Calculated properties

[r²SCAN] Li5NCl2 (R-3m): E_above_hull = 0.0 meV/atom, atomization energy per atom = 3.18 eV atom⁻¹, ρ_calc = 1.83 g/cc